| Compound | Space group | System | Theory | Remark | Result |
|---|---|---|---|---|---|
| ZnInGaO₄ | R3m | Si_Zn center, ordered cell, defect charge +2, defect density 1e20 cm⁻³, scattering by free carriers not included | r2SCAN + T-matrix and Boltzmann transport | this method missed its lab check on dopants that give free carriers; the defect's scattering is probably a little low; the real, disordered material conducts heat much less well | mean phonon relaxation rate due to defect scattering at 0.5 THz 0.12 ns⁻¹; mean phonon relaxation rate due to defect scattering at 1 THz 2.6 ns⁻¹; mean phonon relaxation rate due to defect scattering at 1.5 THz 25 ns⁻¹; mean phonon relaxation rate due to defect scattering at 2 THz 160 ns⁻¹; mean phonon relaxation rate due to defect scattering at 3 THz 65 ns⁻¹; mean phonon relaxation rate due to defect scattering at 4 THz 89 ns⁻¹ |
| hydroxylated α-Al₂O₃(0001) surface with 15.3 bridging OH groups per nm² | - | band of the Mo-F stretch of F bonded to Mo (2 modes per cell) at the reacting site before the step O-MoF5* + H2O → O-MoF4(OH)* + HF (earlier: MoF6 binds at O-H and loses F as HF), cell covering 1.4 square nanometres | PBEsol | such values missed their lab check in r2SCAN+rVV10 | harmonic band position averaged over modes with intensities as weights 679 cm-1 |
| Cl–Si(100)(2×1) with one Si–Cl bond per dimer atom | - | O atom (in C4H12HfO4; bonded to C and Hf; one of 2 alike) of reacted Hf(OMe)4 (turned into C4H12Cl2HfO4 (with Cl2 from the slab, on Si)), θ = 0.85 nm⁻² | r2SCAN ΔSCF on r2SCAN+rVV10 geometries | not checked against measurements; other products may be lower | O 1s CLS vs. the central O of C–O–Hf in gaseous Hf(OMe)4 -0.31 eV; initial-state part of the O 1s shift (relative to O bonded to C and Hf in gaseous Hf(OMe)4) 1.11 eV; final-state (screening) part of the O 1s shift (relative to O bonded to C and Hf in gaseous Hf(OMe)4) -1.42 eV |
| CHCCHCHCHCHO* → CHCCHCCHCHO* + H* on Ru(0001) | - | - | rev-vdW-DF2 | this method missed its lab check | activation energy from the adsorbed reactant 0.37 eV |
| gas-phase dissociative electron attachment e⁻ + AlMe2F → AlMe2 + F⁻ | - | - | ωB97M-V//ωB97X-D3(BJ) | not checked against measurements | minimum energy thermochemically required for the reaction at 0 K 3.64 eV |
| gas-phase dissociative electron attachment e⁻ + (SiMe2OMe)2O → (CH3)2SiOSi(CH3)2OCH3 + OCH3⁻ | - | parent molecule: 1,3-dimethoxytetramethyldisiloxane | r2SCAN-D4//ωB97X-D3(BJ) | not checked against measurements | minimum energy thermochemically required for the reaction at 0 K 3.49 eV |
| gas-phase reaction Ru(C2H5)Cp(CO) + SiH3NHSiH3 → RuH(N(SiH3)2)(C2H5)Cp(CO) | - | second reactant: a molecular model of an imide bridge; surface modeled: silicon nitride | PBE0-D3(BJ)//ωB97X-D3(BJ) | not checked against measurements | enthalpy of the singlet transition state relative to the separated reactants at 298 K 60.1 kJ mol⁻¹ |
| gaseous nHexNH2 | - | name: hexylamine | PBE0-D3(BJ)//ωB97X-D3(BJ) | - | ionisation energy (vertical) 9.13 eV; adiabatic ionization energy 8.28 eV |
| CsCl-type RuSi(110) surface with an annealed, randomly deposited O coverage of 15.6 nm⁻² | - | averaged over 2 configurations, surface cell area 96 Å² | r2SCAN | not checked against measurements; a wider cell would probably scatter more | fraction of reflected electrons with conserved in-plane wavevector 0.73; electron interband reflection coefficient 0.30 |
| one Sn atom on free-standing monolayer h-BN with a 21.8° tilt boundary of pentagons and heptagons, with N-N bonds | - | at the transition state for passing through | r2SCAN+rVV10 | - | h above the central plane of the sheet -0.04 Å; net atomic charge of Sn from Bader analysis 1.65 e; atomic moment of tin by Hirshfeld analysis 0.00 Bohr magnetons; net magnetic moment (spin) 0 Bohr magnetons; minimum Sn–N distance 2.01 Å; minimum Sn–B distance 2.12 Å |
| organosilicate glass (SiCOH) with 25% of its bridges as Si-CH₂-Si (Si₃₂C₁₆O₄₈H₃₂ model) | - | one triplet O2 molecule, guest stationary in the most stable position of one cell, its centre 2.69 Å from the nearest atom of the empty glass, nearest guest–host pair O–H at 2.76 Å | r2SCAN+rVV10 | the glass is a bond-switching model; the search can miss sites where the gas takes an electron or reacts | highest harmonic normal-mode frequency of the gas species with the glass network fixed 1640 cm-1; guest harm. vib. freq. (2nd highest, glass fixed) 80 cm-1; 3rd highest harmonic frequency of the guest (host atoms fixed) 70 cm-1; rigid-host harmonic frequency ω of guest mode 4 (in descending order of frequency) 60 cm-1; rigid-host harmonic frequency ω of guest mode 5 (in descending order of frequency) 40 cm-1; rigid-host harmonic frequency ω of guest mode 6 (in descending order of frequency) 40 cm-1 |
| transition state in the aqueous cleavage of the Si-Cl bond of Si(OSiH3)(OH)2-Cl (a cluster model of SiO2 with leftover Cl) by water | - | 3 further explicit waters, in pure water, direct path with no adduct; at this point: Si-O forms, Si-Cl breaks and H transfer | B3LYP-D4/C-PCM | - | Si–Cl(leaving group) distance 2.163 Å; magnitude of the imaginary vibrational frequency 164 cm-1; incipient Si–O bond length 2.388 Å; angle θ between the incipient bond and the bond to the leaving group (LG) 177 degrees |